| formula | symmetry | system | method | calculated smallest direct gap [eV] | observed |
|---|---|---|---|---|---|
| w-aluminum nitride | - | +3% shear strain between [1-100] and [11-20] | r2SCANh | 5.639 | unstrained AlN (adamantine, P63mc): band gap 6.2 eV (300 K) |
| rhombohedral AlBN2 | #160 | at 3 GPa | TASK | 5.078 | - |